Computed values

Crystal, Symmetry, Theory, Main peak position of the TDDFT energy-loss function [eV]
orthorhombic WRe8Ir, Amm2, time-dependent r2SCAN, 28.5
rhombohedral W5B4C3, R3m, time-dependent r2SCAN, 27.3
tetragonal Be2SiC2, P-4m2, time-dependent r2SCAN, 23.0
Be2Al3BS8, P-4, time-dependent LDA, 19.8
monoclinic vanadium diphosphide, C2/m, time-dependent r2SCAN, 22.0
rhombohedral manganese(II) carbodiimide, R-3m, time-dependent r2SCAN, 22.6
tetragonal LiAlSiS4, I-4, time-dependent r2SCAN, 19.3
CaNd3Te4, I4/mmm, time-dependent r2SCAN, 15.3
hexagonal Tc4Os4CN, P-6m2, time-dependent r2SCAN, 30.5
rhombohedral RhIr4, R-3m, time-dependent r2SCAN, 33.9
2H-VS2, P63/mmc, time-dependent r2SCAN, 21.8
orthorhombic LiSi11B6, Cmce, time-dependent r2SCAN, 17.8
Li2AcAlS4, Ama2, time-dependent r2SCAN, 19.5
hexagonal MoRuB4, P-6m2, time-dependent r2SCAN, 25.9
tetragonal LiBe2BS4, I-4, time-dependent r2SCAN, 21.3
hexagonal WIrB4, P-6m2, time-dependent LDA, 27.0
Ti8C3N2, C2/m, time-dependent r2SCAN, 20.9
Sc2RuZn3, R-3m, time-dependent r2SCAN, 15.8
marcasite FeS2, Pnnm, time-dependent r2SCAN, 25.1